G0W0@ωB97X-D3(BJ)//ωB97X-D3(BJ) gives gaseous GeH(OH)3 (name: trihydroxygermane) (remark: not checked against measurements) a BE of occupied level 9 (levels counted from the highest, degeneracies grouped) of 31.0 eV and a BE of occupied level 10 (levels counted from the highest, degeneracies grouped) of 31.8 eV.